Computed values

Task: estimate the PBEsol result for an indium substitutional on germanium (site 2 of 8) in Co3Ni5Ge8 [Pm, No. 6] (1 of 16 replaced).
Answer: density of states within about 0.4 eV of the Fermi level 0.414 states/eV per atom